Simulation summary

1. Na$_4$Cu$_3$FeO$_8$ [No. 166]: r2SCAN enthalpy of formation -1.26 eV/atom